CSi3 (No. 115), neutral Si_C center, 32-atom host supercell / GFN1-xTB (tight binding) / electronic density of states near the Fermi level (within about 0.4 eV): 0.104 states/eV per atom
CaCu5-type LaCu5 / PBE / electronic density of states near the Fermi level (within about 0.4 eV): 0.624 states/eV per atom
PtNi2 (No. 164), Ag_Ni center, 12.5% silver-substituted, -3% equibiaxial strain in (0001) ∥ cubic {111} / LDA / electronic density of states near the Fermi level (within about 0.4 eV): 1.360 states/eV per atom / spin polarization P close to the Fermi level: -54.71 % / total spin magnetic moment of the cell: 5.231 μB / maximum site-projected spin moment: 0.703 μB
ZrSnS2Te2 (No. 156) / PBE+D3(BJ) / electronic density of states near the Fermi level (within about 0.4 eV): 0.298 states/eV per atom
MgRuN2 (R3m), neutral N vacancy (next to 1 Mg and 3 Ru), 28-atom cell / r²SCAN / electronic density of states near the Fermi level (within about 0.4 eV): 0.435 states/eV per atom
Ti2NbAl9 (No. 12), neutral Nb_Ti center, 36-atom host supercell / PBEsol / electronic density of states near the Fermi level (within about 0.4 eV): 0.328 states/eV per atom
SnPbGe2 (No. 25), In_Sn center, doped with 12.5% indium / PBE+D3 / electronic density of states near the Fermi level (within about 0.4 eV): 0.233 states/eV per atom
Fe3CoNi8 (No. 10) / LDA / electronic density of states near the Fermi level (within about 0.4 eV): 0.884 states/eV per atom / spin polarization P close to the Fermi level: -46.83 % / maximum site-projected spin moment: 2.703 μB
Mo1 Re3 S4 Te4 (R3m), neutral antisite S on the Re sublattice, 48-atom cell / PBE / electronic density of states near the Fermi level (within about 0.4 eV): 0.308 states/eV per atom
HfTiSi4 (No. 22) / r²SCAN / electronic density of states near the Fermi level (within about 0.4 eV): 0.318 states/eV per atom
hcp Pd (P63/mmc) / PBEsol (remark: doubtful) / electronic density of states near the Fermi level (within about 0.4 eV): 1.698 states/eV per atom
Ti3C2Ge MAX phase, B_C center, doped with 25% boron / rSCAN (remark: doubtful: the average over energy may be far from the value at the Fermi level itself, and can even change the other way) / electronic density of states near the Fermi level (within about 0.4 eV): 0.345 states/eV per atom